[rev-vdW-DF2] single Ag_Rh defect on a site 0.7 Å under the stepped (211) surface of Rh (remark: this method missed its lab check on pure metals): Ag-for-Rh substitution energy vs. solid silver and rhodium = 0.09 eV, energy of segregation from the corresponding site 4.5 Å deep to this site (negative if favorable) = -1.06 eV
[r2SCAN+rVV10 on rescaled rev-vdW-DF2 geometries] P in place of one N atom 4.8 Å below the N-terminated ε-TaN(10-11) surface (remark: the same calculation in rev-vdW-DF2 missed its lab check on pure metals): substitution energy (P taken from gaseous PH3 minus 3/2 H2, N returned to gaseous NH3 minus 3/2 H2) = 3.27 eV